First-principles data

[r²SCAN+SOC] Ti2Au2CuZnAl2 (P-4m2), on the lattice of Sc2Au2CuZnAl2: density of electronic states g(E) within roughly 0.2 eV on either side of the Fermi level = 0.571 states/eV per atom
[optPBE-vdW] ZrTiPd (P4/nmm, tetragonal), +1.6% equibiaxial strain in (001): density of electronic states g(E) within roughly 0.2 eV on either side of the Fermi level = 0.811 states/eV per atom, energy difference ΔE with respect to the unstrained lattice = 2.241 meV atom⁻¹, mean in-plane normal stress in the tension-positive convention = 1.791 GPa